DFT results

Compound, Space group, Case, Theory, Average electron effective mass [m0]
zinc-blende AlP, F-43m, 4 GPa, DFT-PBEsol, 0.31
Al4P3As, P-4m2, -, DFT (LDA), 0.31